Calculated properties

InTeI, sheet / RPBE / EA: 4.09 eV
TiPt2S2Se4, 2D sheet, uniaxial strain εxx = -1%, x ∥ shortest lattice vector / DFT (LDA) (remark: doubtful) / EA: 5.20 eV
In4TeS3, sheet, +3% biaxial strain in its plane / HSEsol (remark: doubtful) / EA: 3.77 eV
H4MgCdO4, 2D sheet, in-plane strain: +1%, biaxial / HSE06@PBE / EA: 1.38 eV
In4Te2SeS, 2D sheet / DFT-PBEsol (remark: doubtful) / EA: 4.24 eV
PbPS3, sheet, on the lattice of SnPS3 / HSE06@PBE / EA: 3.74 eV
ordered ZrS1.5Se0.5, 2D sheet, in-plane strain: -0.8%, biaxial / DFT-PBEsol / EA: 5.76 eV
ordered MgI1.25Br0.75, 2D sheet / DFT-PBEsol / EA: 2.75 eV
ordered Mo0.25W0.75Se2, 2D sheet / DFT-r2SCAN / EA: 3.80 eV
InSb3Te6, sheet / SCAN (remark: doubtful) / EA: 4.81 eV
HgGeS2, 2D sheet / r²SCAN+rVV10 (remark: doubtful) / EA: 5.76 eV
CdZnF4, sheet, +1.2% uniaxial strain along a shortest lattice vector / DFT-PBEsol / EA: 4.82 eV
SnCdSe2, sheet, +1.5% uniaxial strain along a shortest lattice vector / r²SCAN+D3(BJ) (remark: doubtful) / EA: 4.04 eV
GaS, 2D sheet, cell parameters taken from GaSe / DFT-PBEsol / EA: 4.54 eV
MoSSe, sheet / DFT-r2SCAN (remark: doubtful) / EA: 4.43 eV
ordered AlSe0.5S0.5, 2D sheet / DFT-r2SCAN / EA: 3.86 eV
ordered In0.5Ga0.5Se, 2D sheet, εxx = +3.2%, other strain components zero, x ∥ shortest lattice vector / DFT-PBE (remark: doubtful) / EA: 4.66 eV
BiSbTe3, 2D sheet / DFT-r2SCAN / EA: 4.33 eV
HfTiAs2Br2, 2D sheet, in-plane strain: +4%, biaxial / DFT-HSE06 (remark: doubtful) / EA: 3.68 eV
Hf2Se3S, sheet, +0.8% uniaxial strain along a shortest lattice vector / PBE0@PBE / EA: 4.39 eV
ordered WSe1.5Te0.5, 2D sheet / DFT-HSE06 (remark: doubtful) / EA: 3.66 eV
HgCl2, 2D sheet / DFT (LDA) / EA: 4.69 eV
WMo3SSe7, 2D sheet, in-plane strain: -1%, biaxial / DFT-r2SCAN (remark: doubtful) / EA: 3.95 eV
GeSe2, 2D sheet / DFT-r2SCAN / EA: 5.77 eV